InGaZnO₄ in a low-density amorphous state at 4.75 g/cm³, O atom (bonded to 2 In, 1 Ga and 1 Zn; 3.70 Å from the defect) at an O vacancy holding one H (charge -1; as H on metal; the missing O was bonded to 1 In, 1 Ga and 1 Zn; nearest metals Zn at 1.6 Å, Ga at 2.0 Å, In at 2.5 Å, Ga at 3.2 Å and Zn at 3.7 Å) / HSE06 on r2SCAN geometries (remark: such values missed their lab check; a learned potential made the glass; metals trap two of the electrons, and in HSE06 such forms are almost never as stable as charge +1; the sign means little, as η is near 1) / electric quadrupole coupling constant C_Q of the O-17 nucleus -2.72 MHz
β-Si3N4(0001) with 6.0 NH2 and 6.0 NH per nm², band of the antisymmetric C-H stretch of CH3 bonded to N (the higher in wavenumber of 2 such; 3 modes per cell) at the reacting site after the step N-H* + SiMe2(NMe2)2 → N-SiMe(NMe2)2* + CH4, 1.5 nm² cell / DFT (PBEsol) (remark: such values missed their lab check in r2SCAN+rVV10; the product may have lower forms) / harmonic vibrational frequency (intensity-weighted average) 3018 cm^-1
monoclinic O₂Zr, point defect B_O, on the 4e site with 3 Zr + 1 O neighbours at a mean 2.21 Å / r2SCAN meta-GGA / local magnetic moment on the B atom in charge state 0, within its PAW sphere 0.24 μ_B
Si (space group No. 227), cleavage along a (111) plane doped with Sn at Si sites, 1.95 Sn per nm² or 1 per 4 primitive cells of the plane, neutral cell, cut between atomic planes 2.36 Å apart / r2SCAN+rVV10 on r2SCAN geometries (remark: not checked against measurements) / W_sep(with Sn) − W_sep(pure) per Sn atom for rigid cleavage -0.37 eV / rigid-block cohesive strength estimated at the separation of maximum traction in r2SCAN 21.8 GPa / relative shift of the maximum traction from the pure-crystal value, estimated at the opening of maximum traction in r2SCAN -4.1 %
SiH3 adsorbed on α-cristobalite SiO2(101) with 4.9 single silanols per nm², coverage 0.61 per nm², intact / r2SCAN+rVV10 (remark: this method missed its lab check) / adsorption energy, defined as E(adsorbate/surface) − E(surface) − E(free adsorbate) -0.21 eV
amorphous oxide with a metal composition of In:Ga:Zn = 2:2:1, O atom (bonded to 1 In, 1 Ga and 1 Zn; 3.90 Å from the defect) at interstitial H (charge +1; as a hydroxyl; nearest metals In at 2.3 Å, In at 2.6 Å, In at 2.7 Å, In at 2.7 Å and Ga at 3.0 Å) / r2SCAN meta-GGA (remark: not checked against measurements; a learned potential made the glass; includes a lasting rearrangement of the glass; without the cell's charged background, about 0.2 eV higher per unit of positive charge; with the core hole its sign may differ) / O 1s BE shift (initial state only) vs. mean O BE of the defect-free film -0.19 eV / ΔEB(O 1s, initial state) with respect to the same site in the defect-free cell -0.13 eV
m-HfO₂ (100) slab in vacuum (P21/c, 8 cation layers), bare / one-shot HSE06 on r2SCAN+rVV10 orbitals and geometries (remark: not checked against measurements; the k-mesh can miss a band edge) / ionisation energy I (mean of top and bottom faces) 8.30 eV / electron affinity χ (two-surface average) 2.92 eV / calculated band gap (counting any surface states) 5.38 eV
gaseous AlMe2(hfac), name: (hexafluoroacetylacetonato)dimethylaluminium / binary-encounter-Bethe (BEB) theory on Hartree-Fock orbitals with an ωB97M-V threshold (remark: not checked against measurements) / σ_ion (total, electron impact, 70 eV) 21.7 Å² / σ_ion (total, electron impact, 100 eV) 22.5 Å² / σ_ion (total, electron impact, 200 eV) 19.6 Å² / σ_ion (total, electron impact, 500 eV) 12.5 Å² / σ_ion (total, electron impact, 1000 eV) 7.81 Å²
gas-phase dissociative ionization e⁻ + tBuNHNH2 → (CH3)3CNNH2⁺ + H + 2 e⁻, parent molecule: tert-butylhydrazine / ωB97M-V//ωB97X-D3(BJ) / thermochemical onset at 0 K 9.91 eV
gas-phase dissociation Ta(SiMe3)Cl4 → Ta(SiMe3)Cl3 + Cl / PBE0-D3(BJ)//ωB97X-D3(BJ) (remark: not checked against measurements) / dissociation energy at 0 K 3.92 eV
reaction NH* + O* → OH* + N* on Mo(321) / optB88-vdW//rev-vdW-DF2 (remark: the same calculation in rev-vdW-DF2 missed its lab check) / activation energy Ea (reference: reactants adsorbed separately) 0.91 eV
CH₃C(CH)(O)O* fragmentation step giving CH₃C(O)O* + CH* on an Ru(101̄1) slab / rev-vdW-DF2 (remark: this method missed its lab check) / Ea from the adsorbed reactant 0.24 eV
4H-SiC(0001), with one H on each top Si atom, after adsorbing 4.1 H per nm², 0.98 nm² cell / RPBE//r2SCAN+rVV10 (remark: a rebuilt layer, which a real surface needn't reach; on the hexagonally stacked one of this polytype's two terraces; r2SCAN+rVV10 missed its lab check on level shifts) / vacuum level shift relative to the unmodified surface, referenced to the electrostatic potential deep in the slab -0.47 eV
interstitially incorporated Ru in amorphous Y₂Si₂O₇, charge +2, mean over cells / HSE06 on r2SCAN geometries (remark: not checked against measurements; a learned potential made the glass) / Em for migration 10 Å away from the lowest-energy site 3.29 eV
GaP, point defect V_Ga, charge -2, spin 1/2, about C3v symmetry / r2SCAN on HSE06 geometries / integrated spin density summed over all Ga sites 0.08 electrons / integrated spin density summed over all P sites 0.92 electrons
the Zr adatom on Al-terminated L12 Al3Zr(110), ideal cut, lowest-energy termination / PBEsol + transition-state theory with r2SCAN vibrations (remark: the same calculation in r2SCAN missed its lab check on pure metals' adatoms) / log10 D_defect (cm²/s) at 300 °C, ⊥ [001] -13.2 / decimal logarithm of the thickness-weighted surface mass diffusivity δD in cm³/s at 100 °C, across [001], in the stoichiometric crystal -42.5 / decimal logarithm of the thickness-weighted surface mass diffusivity δD in cm³/s at 300 °C, across [001], in the stoichiometric crystal -31.1 / decimal logarithm of the thickness-weighted surface mass diffusivity δD in cm³/s at 400 °C, across [001], in the stoichiometric crystal -27.9
monoclinic (P21/c) Hf0.5Zr0.5O2 with Y on 3.12% of the cation sites and H on 1.56% of the anion sites, stress-free, one quasi-random Zr16Hf15YO63H cell / HSE06 hybrid DFT (remark: not checked against measurements) / calculated band gap (counting any defect levels) 5.49 eV
one Re atom on freestanding graphene with a single C vacancy surrounded by 3 substitutional N atoms in place of its rim atoms / r2SCAN+rVV10 (remark: this method missed its lab check) / formation energy of the pass-through transition state, referenced to bulk Re 5.88 eV / energy at the top of the pass-through path measured from the adatom state on the pristine monolayer -1.91 eV
solid compound Ga(C₅H₁₁N)Cl₃ (C₅H₁₁N denotes the species with SMILES C₁CCNCC₁), molecular crystal, space group P-1, 2 formula units per primitive cell / rev-vdW-DF2 (remark: this method missed its lab check on differences between like compounds; this functional's sublimation energies depend on the pseudopotentials) / sublimation energy excluding zero-point and thermal contributions 116.0 kJ mol⁻¹ / ΔH_subl at T = 298 K 111.6 kJ mol⁻¹ / E_coh (relative to isolated molecules at the in-crystal geometry) 123.1 kJ mol⁻¹ / single-molecule energy change on optimisation in vacuo from the solid-state geometry -7.2 kJ mol⁻¹
bare Rh(111) slab, reaction aniline → C6H6N* + H* (by C-H scission), 0.99 nm² cell / rev-vdW-DF2//r2SCAN+rVV10 (remark: not checked against measurements; its electronic state is in doubt; r2SCAN+rVV10's magnetism here may be an artefact) / ΔE_rxn (separated reactants → adsorbed products) -2.09 eV
gaseous Si(NH2), name: amidosilicon / binary-encounter-Bethe (BEB) theory on Hartree-Fock orbitals with an ωB97M-V threshold (remark: not checked against measurements) / maximum total EI cross section 6.74 Å² / electron energy E_max at peak ionization cross section 56 eV
NF₃ adsorbed at the fluorinated (0001) face of α-Al₂O₃, 15.3 bridging F per square nanometre, coverage 0.73 per nm², intact / ωB97M-V//r2SCAN+rVV10 (remark: not checked against measurements) / adsorption energy, defined as E(adsorbate/surface) − E(surface) − E(free adsorbate) -0.16 eV
dissociative attachment process e + CoH(CO)₃ → H + Co(CO)₃⁻ in the gas phase / ωB97M-V//ωB97X-D3(BJ) (remark: not checked against measurements; unsure, as CCSD(T) disagrees; the double hybrid and the other functionals disagree) / thermochemical onset at 0 K 0.95 eV
the reaction CH3CO* → CH3* + CO* on Ir(211) / optB88-vdW//rev-vdW-DF2 (remark: the same calculation in rev-vdW-DF2 missed its lab check) / Ea from the adsorbed reactant 0.92 eV